First-principles data

* beta-Li₃PO₄, gap: HSE06, wavelength: 589, thickness: 500: r2SCAN with independent particles and HSE06's gap independent-particle electronic dielectric constant 2.43